First-principles data

With PBEsol ΔSCF on HSE06 geometries, we obtain for a Si atom (bonded to 4 Si at 2.34 to 2.62 Å; 2.1 Å from the defect's centre; 3.4 Å into the Si0.75Ge0.25 from the interface) at a Ge vacancy (charge -1; spin moment 1 μB; 2.1 Å into the Si0.75Ge0.25 from the interface) in a stack of SiO$_2$/strained-Si$_{0.75}$Ge$_{0.25}$(001) (in-plane lattice constant of Si) (remark: atoms' shifts narrowly missed their lab check; one small model of the interface; the alloy is an ordered stand-in; the frozen core made Si's shifts 12% too large in test molecules) an initial-state part of the Si 2p shift (relative to the same atom without the defect) of -0.70 eV and a final-state (screening) part of the Si 2p shift (relative to the same atom without the defect) of -0.07 eV. With PBEsol ΔSCF on HSE06 geometries, we obtain for a Si atom (bonded to 1 H at 1.53 Å, 1 O at 1.64 Å and 2 Si at 2.35 to 2.38 Å; 2.2 Å from the defect's centre; 1.0 Å into the Si from the interface) at a regular Si-Si bond with added F (charge 0; spin moment 1 μB; 0.9 Å into the Si from the interface) in a stack of Si$_4$O$_5$N$_2$-covered Si(001) (remark: atoms' shifts narrowly missed their lab check; one small model of the interface; a bond of the stack has broken; the frozen core made Si's shifts 12% too large in test molecules) an initial-state part of the Si 2p shift (relative to the same atom without the defect) of -0.29 eV and a final-state (screening) part of the Si 2p shift (relative to the same atom without the defect) of 0.09 eV.